C2SbSc4Te [P-6m2] was studied in hybrid DFT (HSE06), where its density of states within about 0.2 eV of the Fermi level equals 0.232 states/eV per atom.
Au2In2La [I4/mmm] was studied in DFT (r2SCAN), where its density of states within about 0.2 eV of the Fermi level equals 0.499 states/eV per atom.
Within DFT (r2SCAN), a (11-20)-oriented slab of BiHfSbZr (approx. thickness 10 Å, Sn instead of the outermost Bi) is found to have a density of states within about 0.2 eV of the Fermi level of 0.615 states/eV per atom.
Within HSE12s, a (100)-oriented surface of BaPt2Zn2 [I4/mmm] (6.5 Å thick) (remark: doubtful) is found to have a density of states within about 0.2 eV of the Fermi level of 0.264 states/eV per atom.
Within DFT (r2SCAN), Pd5Te [Cmmm] is found to have a density of states within about 0.2 eV of the Fermi level of 0.651 states/eV per atom.
Within MS-B86bl, a (100)-oriented surface of CoFeNiPt [I-4m2] (7.3 Å thick) is found to have a density of states within about 0.2 eV of the Fermi level of 0.805 states/eV per atom, a spin polarisation near the Fermi level of -60.61 % and a largest spin moment on one atom of 3.165 μB.
Within DFT (PBEsol), a (11-20)-oriented surface of AuGaZr [P-6m2] (6.5 Å thick) is found to have a density of states within about 0.2 eV of the Fermi level of 0.840 states/eV per atom.
Within r2SCAN+rVV10, a (100)-oriented surface of AlCo8 [I4/mmm] (11.1 Å thick) is found to have a density of states within about 0.2 eV of the Fermi level of 0.745 states/eV per atom, a spin polarisation near the Fermi level of -65.13 % and a largest spin moment on one atom of 2.072 μB.
Within hybrid DFT (HSE06), BaPd2SbSn [P21/m] (remark: doubtful) is found to have a density of states within about 0.2 eV of the Fermi level of 0.371 states/eV per atom.
Within DFT (PBEsol), a (100)-oriented surface of Ag3MnS4 [I-42m] (8.4 Å thick) is found to have a density of states within about 0.2 eV of the Fermi level of 0.296 states/eV per atom, a spin polarisation near the Fermi level of 94.40 % and a largest spin moment on one atom of 2.648 μB.
A (100)-oriented surface of RuVW [P4/nmm] (6.1 Å thick) was studied in DFT (PBEsol), where its density of states within about 0.2 eV of the Fermi level equals 1.157 states/eV per atom.
A (001)-oriented surface of GeNi3Si2 [P21/m] (7.9 Å thick) was studied in DFT (r2SCAN), where its density of states within about 0.2 eV of the Fermi level equals 0.435 states/eV per atom.
Within hybrid DFT (HSE06), a (100)-oriented surface of Au8Ga3Sn2 [C2/m] (20.0 Å thick) is found to have a density of states within about 0.2 eV of the Fermi level of 0.305 states/eV per atom.
La2RhSn4 [Amm2] was studied in DFT (PBEsol), where its density of states within about 0.2 eV of the Fermi level equals 0.559 states/eV per atom.
Within DFT (r2SCAN), a (110)-oriented slab of Ba3Ga2 (approx. thickness 12 Å, Sr instead of the outermost Ba) is found to have a density of states within about 0.2 eV of the Fermi level of 0.766 states/eV per atom.
Within hybrid DFT (HSE06), a (110)-oriented surface of AgAu2CuSn2 [Cmme] (5.3 Å thick) is found to have a density of states within about 0.2 eV of the Fermi level of 0.304 states/eV per atom.